compound; space group; system; method; result
TaPd2; Immm; Co substituting for Pd, 1 in 18; PET-OMat-S (machine-learned potential); energy of substitution 0.83 eV
orthorhombic Mg₃PdAl; No. 59; -; PET-MAD-S 1.6 (machine-learned potential); ΔEf -0.34 eV atom⁻¹